Relaxed structures from a DFT study of interstitial Cu at the Sb core of the 30° Shockley partial in AlSb (F-43m)

They can include metastable forms and reference structures, such as a clean host or a free molecule. Learned potentials proposed many of the starting structures, and made any amorphous part.

The defect in the dipole's cell (Al288CuSb288, net moment 1 μB), relaxed in r2SCAN:
577
Lattice="23.3494 -21.4254 1.0394 22.1577 21.4254 -0.9375 0 0 17.4789" pbc="T T T"
Sb 13.611 10.252 -0.403
Al 16.154 11.133 -0.264
Al 31.296 11.136 -0.329
Sb 18.732 6.684 -0.214
Sb 26.31 6.669 -0.179
Al 21.262 7.564 -0.177
Al 28.826 7.553 -0.237
Sb 21.23 10.238 -0.191
Sb 28.791 10.225 -0.241
Al 23.756 11.123 -0.185
Sb 16.182 13.813 -0.235
Al 18.721 14.698 -0.156
Al 26.274 14.688 -0.178
Al 18.803 4.012 -0.14
Al 26.387 3.997 -0.118
Sb 23.755 13.798 -0.145
Sb 18.786 17.374 -0.062
Sb 26.298 17.363 -0.094
Al 24.01 0.434 0.04
Al 16.573 0.453 0.043
Al 21.323 18.282 -0.034
Sb 14.115 -0.49 0.11
Al 14.143 -3.172 0.291
Al 29.269 -3.116 0.251
Sb 34.465 -3.907 0.415
Al 11.688 -6.874 0.5
Al 34.444 -6.61 0.521
Sb 11.714 -4.243 0.502
Sb 9.138 -7.635 0.644
Al 6.644 -3.154 0.775
Al 37.026 -3.064 0.91
Sb 6.692 -0.461 0.954
Al 4.242 0.485 1.053
Sb 44.88 -0.463 1.175
Al 42.386 0.448 1.236
Sb 4.6 3.144 1.315
Sb 37.194 -0.405 1.367
Al 7.166 4.016 1.383
Sb 7.231 6.696 1.488
Al 37.579 4.077 1.618
Sb 37.621 6.737 1.66
Al 9.779 7.566 1.679
Sb 12.438 3.077 1.803
Sb 35.072 3.258 1.81
Al 32.586 7.617 1.805
Sb 32.568 10.277 1.833
Al 12.344 11.176 1.757
Al 14.966 4.009 1.947
Sb 14.913 6.685 1.861
Sb 30.094 6.678 1.939
Sb 17.431 10.248 1.934
Sb 10.435 -0.673 1.985
Al 30.159 4.002 2.004
Sb 22.527 6.672 2.016
Al 17.451 7.571 1.957
Al 25.049 7.557 2.007
Sb 25.014 10.23 1.996
Al 19.965 11.131 1.992
Al 27.533 11.114 1.952
Sb 19.979 13.807 2.032
Sb 27.523 13.786 1.989
Sb 32.741 -0.452 2.119
Sb 20.079 3.114 2.067
Sb 27.653 3.107 2.07
Al 22.601 4 2.081
Al 22.507 14.698 2.05
Sb 22.558 17.374 2.143
Al 25.081 18.282 2.117
Sb 25.304 -0.459 2.222
Al 12.816 0.447 2.219
Al 20.246 0.445 2.239
Al 27.814 0.435 2.182
Sb 17.743 -0.453 2.281
Sb 20.392 -18.297 2.395
Al 22.909 -17.387 2.356
Sb 22.986 -14.712 2.439
Al 25.511 -13.817 2.448
Al 22.991 -6.688 2.448
Sb 22.931 -4.015 2.376
Al 17.885 -3.126 2.398
Al 25.452 -3.129 2.38
Al 17.972 -13.806 2.506
Sb 17.977 -11.136 2.534
Sb 25.542 -11.141 2.479
Al 28.073 -10.252 2.525
Al 20.493 -10.249 2.483
Sb 20.472 -7.576 2.466
Sb 28.07 -7.576 2.497
Al 15.426 -6.711 2.545
Sb 15.386 -4.036 2.486
Sb 30.564 -4.008 2.478
Al 33.091 -3.075 2.531
Al 30.603 -6.684 2.578
Al 10.399 -3.287 2.605
Al 35.055 0.719 2.619
Sb 33.162 -11.167 2.68
Al 12.94 -10.301 2.671
Sb 12.93 -7.641 2.702
Sb 35.716 -7.553 2.739
Al 7.877 -6.759 2.843
Sb 7.887 -4.095 2.907
Al 38.266 -6.699 2.98
Al 8.168 0.44 3.016
Sb 38.324 -4.021 3.071
Al 40.887 -3.144 3.172
Sb 3.068 -0.461 3.241
Al 0.578 0.458 3.302
Sb 41.147 -0.475 3.405
Al 38.651 0.398 3.507
Sb 8.497 3.078 3.543
Sb 38.801 3.098 3.753
Al 11.055 3.951 3.888
Sb 11.068 6.644 3.891
Al 36.366 7.612 3.863
Al 33.869 4.179 4.006
Sb 33.828 6.819 3.997
Al 13.611 7.558 4.019
Sb 13.613 10.252 3.969
Al 31.31 11.139 4.038
Al 28.833 7.568 4.129
Sb 28.798 10.24 4.127
Al 16.154 11.14 4.107
Sb 16.175 13.822 4.14
Sb 16.259 3.109 4.171
Sb 31.426 3.107 4.176
Al 18.797 4.003 4.233
Al 26.387 3.998 4.248
Sb 18.726 6.677 4.157
Sb 26.319 6.673 4.189
Al 21.258 7.562 4.194
Sb 21.232 10.237 4.178
Al 23.759 11.127 4.185
Sb 23.768 13.804 4.223
Al 18.716 14.701 4.22
Al 26.29 14.697 4.19
Al 31.521 0.411 4.329
Sb 23.875 3.109 4.274
Sb 18.774 17.377 4.321
Sb 26.34 17.377 4.27
Al 21.312 18.282 4.343
Sb 21.533 -0.453 4.418
Sb 29.021 -0.46 4.411
Al 16.427 0.443 4.434
Al 24.038 0.438 4.396
Sb 24.154 -18.289 4.534
Al 26.687 -17.382 4.542
Sb 13.904 -0.465 4.506
Al 19.143 -17.4 4.599
Sb 26.773 -14.706 4.635
Al 21.728 -13.822 4.634
Sb 24.258 -7.579 4.642
Sb 19.149 -4.018 4.585
Sb 26.731 -4.022 4.588
Al 21.659 -3.125 4.551
Al 29.256 -3.121 4.629
Sb 19.212 -14.72 4.674
Al 29.309 -13.814 4.696
Sb 21.749 -11.145 4.666
Sb 29.355 -11.133 4.722
Al 16.718 -10.253 4.729
Al 24.272 -10.253 4.662
Sb 16.696 -7.583 4.719
Al 19.208 -6.691 4.652
Al 26.786 -6.695 4.67
Al 14.112 -3.139 4.657
Sb 14.213 -11.158 4.832
Al 31.896 -10.246 4.841
Sb 31.915 -7.552 4.787
Sb 11.616 -4.029 4.849
Sb 34.482 -3.906 4.779
Al 11.638 -6.719 4.868
Al 34.45 -6.61 4.888
Sb 9.133 -7.617 5.014
Al 6.706 -3.155 5.135
Sb 6.959 -0.473 5.248
Al 35.113 0.718 5.234
Al 37.065 -3.099 5.259
Al 4.436 0.451 5.376
Sb 44.823 -0.461 5.569
Al 42.324 0.449 5.643
Sb 37.426 -0.474 5.718
Sb 4.62 3.127 5.667
Al 7.164 4.016 5.684
Sb 7.237 6.694 5.838
Al 37.604 4.08 5.956
Sb 37.628 6.741 6.025
Al 9.783 7.558 6.041
Sb 12.427 3.094 6.138
Sb 35.115 3.235 6.134
Al 12.344 11.177 6.127
Sb 14.897 6.663 6.238
Al 32.58 7.632 6.208
Sb 32.565 10.29 6.217
Al 30.149 4.009 6.341
Sb 30.088 6.685 6.308
Al 17.443 7.559 6.327
Sb 17.428 10.239 6.301
Al 27.534 11.116 6.324
Sb 20.083 3.114 6.435
Sb 27.645 3.109 6.439
Al 15.016 3.983 6.356
Al 22.605 4 6.449
Sb 22.53 6.673 6.384
Al 25.052 7.558 6.373
Sb 25.015 10.231 6.365
Al 19.965 11.125 6.36
Sb 19.985 13.802 6.397
Sb 27.522 13.788 6.364
Al 22.513 14.699 6.416
Sb 32.96 -0.392 6.472
Sb 22.575 17.375 6.503
Al 25.101 18.288 6.477
Sb 17.751 -0.455 6.601
Sb 25.271 -0.461 6.609
Al 20.254 0.445 6.579
Al 27.771 0.436 6.581
Al 22.907 -17.39 6.734
Al 12.635 0.369 6.716
Sb 20.384 -18.297 6.771
Sb 22.984 -14.713 6.812
Al 25.509 -13.813 6.82
Sb 25.545 -11.137 6.85
Sb 20.468 -7.574 6.841
Al 22.987 -6.689 6.821
Sb 15.371 -4.03 6.84
Sb 22.924 -4.016 6.75
Sb 30.589 -3.987 6.843
Al 17.874 -3.127 6.757
Al 25.444 -3.13 6.753
Al 17.977 -13.802 6.873
Sb 17.977 -11.132 6.906
Al 28.079 -10.25 6.9
Al 20.493 -10.247 6.855
Sb 28.081 -7.571 6.868
Al 15.422 -6.704 6.903
Al 30.616 -6.67 6.946
Al 33.121 -3.041 6.888
Al 12.934 -10.284 7.016
Sb 12.921 -7.621 7.017
Sb 33.164 -11.173 7.051
Sb 35.711 -7.552 7.111
Al 10.395 -3.3 7.119
Al 7.875 -6.754 7.223
Cu 10.49 1.704 7.245
Sb 7.875 -4.089 7.309
Al 38.259 -6.695 7.361
Sb 38.306 -4.015 7.468
Sb 3.136 -0.452 7.542
Al 8.068 0.438 7.536
Al 40.866 -3.134 7.553
Al 0.635 0.456 7.624
Sb 41.054 -0.457 7.822
Sb 10.427 -0.737 7.901
Sb 8.411 3.147 7.918
Al 38.55 0.474 7.964
Sb 38.785 3.148 8.135
Al 36.362 7.614 8.226
Al 11.111 3.966 8.334
Al 33.866 4.057 8.348
Sb 11.06 6.648 8.271
Sb 13.612 10.252 8.337
Sb 33.852 6.728 8.354
Al 13.611 7.559 8.399
Al 31.295 11.148 8.411
Sb 31.39 3.134 8.534
Sb 18.731 6.684 8.527
Al 28.826 7.557 8.502
Sb 21.233 10.241 8.549
Sb 28.792 10.23 8.499
Al 16.156 11.133 8.476
Sb 16.184 13.813 8.504
Al 31.606 0.472 8.615
Sb 16.29 3.1 8.572
Sb 23.872 3.106 8.647
Al 18.812 4.012 8.604
Al 26.386 3.998 8.62
Sb 26.311 6.671 8.561
Al 21.262 7.566 8.563
Al 23.759 11.128 8.555
Sb 23.764 13.805 8.594
Al 18.724 14.699 8.583
Al 26.284 14.7 8.563
Sb 26.325 17.378 8.646
Sb 29.098 -0.45 8.744
Sb 18.792 17.374 8.676
Al 21.331 18.282 8.703
Sb 21.492 -0.453 8.795
Al 16.538 0.434 8.795
Al 24.002 0.435 8.777
Sb 24.178 -18.291 8.898
Al 26.714 -17.385 8.906
Al 21.644 -3.124 8.92
Sb 14.061 -0.47 8.857
Al 19.144 -17.393 8.975
Sb 19.211 -14.715 9.045
Sb 26.781 -14.71 8.998
Al 21.729 -13.82 9.005
Sb 21.753 -11.143 9.034
Al 24.275 -10.251 9.032
Sb 24.264 -7.576 9.009
Al 19.194 -6.688 9.022
Al 26.792 -6.689 9.036
Sb 19.131 -4.014 8.955
Sb 26.741 -4.014 8.953
Al 14.119 -3.152 9.033
Al 29.269 -3.116 8.991
Al 29.321 -13.836 9.067
Sb 29.36 -11.151 9.093
Al 16.706 -10.252 9.098
Sb 16.679 -7.579 9.089
Sb 14.192 -11.142 9.195
Al 31.896 -10.253 9.213
Sb 31.911 -7.558 9.158
Al 11.678 -6.827 9.246
Sb 34.464 -3.909 9.154
Al 34.444 -6.612 9.261
Sb 11.677 -4.189 9.257
Sb 9.136 -7.622 9.387
Al 6.675 -3.121 9.525
Al 37.025 -3.065 9.649
Sb 6.768 -0.427 9.709
Al 4.295 0.472 9.788
Sb 44.895 -0.462 9.905
Al 42.397 0.447 9.971
Sb 37.192 -0.406 10.106
Sb 4.62 3.139 10.053
Al 7.185 4.004 10.191
Sb 7.242 6.685 10.226
Al 37.578 4.078 10.355
Sb 37.619 6.739 10.393
Al 9.789 7.551 10.44
Sb 35.071 3.258 10.548
Al 32.586 7.62 10.543
Al 12.345 11.174 10.498
Sb 12.442 3.07 10.575
Sb 14.911 6.681 10.608
Sb 32.567 10.28 10.57
Al 14.97 4.003 10.707
Al 30.159 4.003 10.743
Sb 30.094 6.679 10.677
Al 17.449 7.57 10.699
Al 25.048 7.557 10.746
Sb 17.431 10.247 10.674
Sb 25.013 10.229 10.736
Al 19.966 11.131 10.731
Al 27.531 11.113 10.693
Sb 27.52 13.784 10.731
Sb 20.081 3.113 10.811
Sb 27.653 3.108 10.808
Al 22.602 3.999 10.821
Sb 22.527 6.672 10.756
Sb 19.98 13.808 10.771
Al 22.509 14.7 10.789
Sb 32.74 -0.453 10.857
Al 27.813 0.436 10.919
Sb 22.564 17.376 10.881
Al 25.09 18.285 10.856
Sb 17.733 -0.454 11.028
Sb 25.303 -0.458 10.957
Al 12.776 0.43 11.018
Al 20.238 0.443 10.978
Sb 20.4 -18.298 11.133
Al 22.919 -17.39 11.096
Sb 22.928 -4.014 11.112
Al 17.871 -3.127 11.141
Al 25.45 -3.128 11.117
Sb 22.99 -14.715 11.178
Al 17.971 -13.805 11.243
Al 25.516 -13.821 11.188
Sb 25.544 -11.144 11.218
Al 20.492 -10.248 11.221
Sb 20.47 -7.575 11.202
Sb 28.072 -7.581 11.236
Al 22.989 -6.687 11.185
Sb 15.368 -4.027 11.227
Sb 30.564 -4.009 11.217
Sb 10.406 -0.677 11.161
Sb 17.976 -11.134 11.27
Al 28.076 -10.259 11.265
Al 15.418 -6.702 11.284
Al 30.604 -6.686 11.317
Al 33.09 -3.076 11.27
Sb 33.166 -11.178 11.423
Al 12.935 -10.288 11.408
Sb 12.921 -7.626 11.442
Al 10.397 -3.289 11.438
Al 35.054 0.719 11.357
Sb 35.716 -7.554 11.478
Al 7.871 -6.756 11.59
Al 38.266 -6.7 11.719
Sb 7.88 -4.096 11.666
Sb 38.325 -4.021 11.809
Al 40.887 -3.144 11.908
Al 8.138 0.449 11.883
Sb 3.083 -0.457 11.972
Al 0.589 0.456 12.034
Sb 41.149 -0.474 12.137
Al 38.652 0.398 12.242
Sb 8.499 3.084 12.343
Sb 38.802 3.099 12.488
Al 36.366 7.609 12.598
Al 11.076 3.917 12.687
Al 33.868 4.179 12.744
Sb 11.074 6.62 12.652
Sb 33.828 6.818 12.734
Sb 13.612 10.252 12.709
Al 13.609 7.557 12.768
Al 16.153 11.139 12.848
Al 31.308 11.134 12.778
Sb 16.264 3.107 12.925
Sb 31.425 3.107 12.915
Sb 18.726 6.677 12.898
Sb 26.318 6.671 12.928
Al 21.257 7.561 12.934
Al 28.833 7.565 12.868
Sb 21.231 10.236 12.918
Sb 28.796 10.236 12.867
Al 23.757 11.125 12.925
Sb 16.174 13.822 12.879
Al 26.285 14.694 12.932
Sb 23.877 3.108 13.014
Al 18.795 4.003 12.976
Al 26.388 3.997 12.987
Sb 23.764 13.802 12.963
Al 18.715 14.7 12.958
Sb 26.331 17.373 13.017
Sb 29.02 -0.46 13.149
Al 24.041 0.438 13.133
Al 31.52 0.411 13.067
Sb 18.773 17.377 13.058
Al 21.309 18.282 13.078
Sb 21.537 -0.454 13.152
Al 16.436 0.441 13.194
Sb 24.167 -18.29 13.273
Al 19.144 -17.4 13.334
Al 26.703 -17.383 13.286
Sb 19.149 -4.02 13.32
Sb 26.73 -4.022 13.325
Al 21.659 -3.125 13.287
Sb 13.92 -0.47 13.294
Sb 19.212 -14.72 13.41
Sb 26.779 -14.707 13.375
Al 21.729 -13.822 13.371
Al 29.318 -13.825 13.443
Sb 21.749 -11.145 13.402
Al 24.272 -10.254 13.399
Sb 24.257 -7.579 13.378
Al 19.208 -6.692 13.389
Al 26.786 -6.696 13.406
Al 14.102 -3.144 13.413
Al 29.255 -3.121 13.367
Sb 29.359 -11.142 13.462
Al 16.718 -10.254 13.466
Sb 16.696 -7.585 13.453
Sb 31.916 -7.555 13.526
Sb 34.483 -3.906 13.518
Sb 14.213 -11.161 13.562
Al 31.898 -10.249 13.583
Al 11.644 -6.736 13.634
Al 34.45 -6.611 13.627
Sb 11.617 -4.06 13.66
Sb 9.134 -7.625 13.755
Al 6.694 -3.159 13.891
Al 37.066 -3.098 13.997
Al 35.114 0.718 13.972
Sb 6.886 -0.474 14.054
Al 4.387 0.46 14.145
Sb 44.82 -0.46 14.299
Al 42.321 0.449 14.376
Sb 4.624 3.133 14.422
Sb 37.428 -0.473 14.454
Al 7.178 4.017 14.498
Sb 7.242 6.696 14.593
Al 37.604 4.079 14.692
Sb 37.628 6.74 14.761
Al 9.79 7.556 14.796
Sb 12.401 3.043 14.948
Sb 35.114 3.234 14.872
Al 32.579 7.625 14.948
Al 12.343 11.179 14.867
Sb 14.899 6.663 14.979
Sb 30.087 6.681 15.047
Sb 17.426 10.238 15.041
Sb 32.566 10.282 14.956
Al 14.946 3.978 15.071
Al 30.148 4.006 15.081
Sb 22.53 6.672 15.124
Al 17.439 7.559 15.067
Al 25.051 7.555 15.112
Sb 25.012 10.227 15.105
Al 19.962 11.124 15.1
Al 27.531 11.108 15.063
Sb 19.98 13.8 15.136
Sb 27.516 13.778 15.104
Sb 32.959 -0.392 15.211
Sb 20.087 3.115 15.175
Sb 27.645 3.107 15.179
Al 22.607 4 15.189
Al 22.507 14.696 15.155
Sb 22.561 17.372 15.242
Al 25.082 18.284 15.216
Sb 17.782 -0.46 15.342
Sb 25.273 -0.462 15.347
Al 20.275 0.446 15.319
Al 27.772 0.435 15.32
Sb 20.383 -18.296 15.507
Al 22.906 -17.388 15.467
Sb 22.984 -14.712 15.549
Sb 22.926 -4.017 15.487
Al 17.887 -3.132 15.499
Al 25.445 -3.131 15.49
Al 12.662 0.415 15.511
Al 17.977 -13.803 15.609
Al 25.51 -13.813 15.559
Sb 17.978 -11.133 15.643
Sb 25.545 -11.136 15.587
Al 28.079 -10.25 15.636
Al 20.493 -10.248 15.593
Sb 20.469 -7.576 15.578
Sb 28.081 -7.57 15.604
Al 15.431 -6.716 15.644
Al 22.988 -6.689 15.558
Sb 15.388 -4.043 15.576
Sb 30.589 -3.986 15.581
Al 33.122 -3.041 15.627
Al 30.615 -6.668 15.683
Sb 33.165 -11.174 15.791
Al 12.941 -10.312 15.756
Sb 12.939 -7.657 15.76
Sb 35.711 -7.55 15.851
Al 10.378 -3.292 15.925
Al 7.87 -6.771 15.962
Al 38.259 -6.694 16.1
Sb 7.865 -4.111 16.056
Sb 38.305 -4.014 16.207
Al 40.865 -3.133 16.292
Sb 3.089 -0.456 16.295
Al 7.991 0.479 16.319
Al 0.601 0.46 16.369
Sb 10.365 -0.67 16.519
Sb 41.054 -0.456 16.559
Al 38.549 0.474 16.702
Sb 8.457 3.112 16.692
Sb 38.783 3.149 16.874
Al 11.05 3.93 17.047
Sb 11.063 6.63 17.017
Al 36.366 7.604 16.968
Al 33.867 4.055 17.088
Sb 33.853 6.725 17.094
Al 13.603 7.559 17.132
Sb 16.279 3.112 17.284
Sb 31.39 3.133 17.274
Al 31.606 0.471 17.355
Sb 23.873 3.106 17.387
Sb 21.502 -0.454 17.538
Sb 29.097 -0.45 17.484
Sb 24.164 -18.288 17.638
Al 26.698 -17.382 17.646
Al 19.142 -17.393 17.712
Sb 26.777 -14.706 17.739
Al 21.727 -13.82 17.743
Sb 24.264 -7.576 17.748
Sb 19.142 -4.019 17.695
Sb 26.741 -4.013 17.692
Al 21.653 -3.125 17.66
Sb 19.21 -14.715 17.784
Al 29.317 -13.825 17.809
Sb 21.752 -11.143 17.773
Sb 29.356 -11.141 17.832
Al 16.71 -10.259 17.838
Al 24.275 -10.251 17.77
Sb 16.688 -7.587 17.83
Al 19.2 -6.692 17.763
Al 26.792 -6.688 17.774
Sb 14.199 -11.156 17.939
Al 31.894 -10.246 17.948
Sb 31.91 -7.553 17.896
